Calculated properties

* cubic NiV₃ (space group Pm3̄n), antimony-on-nickel substitution, site fraction 1/8: HSE12s density of states within about 0.4 eV of the Fermi level 0.698 states/eV per atom
* hexagonal CaCd₂ (space group P6₃/mmc), tungsten-on-calcium substitution, site fraction 1/12: vdW-DF3-opt2 density of states within about 0.4 eV of the Fermi level 0.560 states/eV per atom
* rhombohedral Ca₃Cu₄ (space group R3̄): HSEsol density of states within about 0.4 eV of the Fermi level 0.380 states/eV per atom
* tetragonal CCoLa₂Mg (space group P4/mmm), phosphorus-on-carbon substitution, site fraction 1/6: vdW-DF3-opt2 density of states within about 0.4 eV of the Fermi level 0.732 states/eV per atom